[r²SCAN+rVV10] Nb2Zr2C3 (R-3m): bulk modulus B = 231 GPa
[optB86b-vdW] BaSbSe2F (P4/nmm): net spin moment = 0.0 μ_B/atom